crystal, case, functional, remark, highest harmonic normal-mode frequency of the gas species with the glass network fixed [cm-1], harmonic vibrational frequency of the guest's 2nd highest mode with the glass atoms frozen [cm-1], harmonic vibrational frequency of the guest's 3rd highest mode with the glass atoms frozen [cm-1]
threefold-coordinated (sp²) amorphous BN, "one Kr atom, guest stationary in the most stable position of one cell, its centre 2.87 Å from the nearest atom of the empty glass, nearest guest–host pair Kr–N at 3.05 Å", r2SCAN+rVV10, the glass is a bond-switching model, 130, 80, 60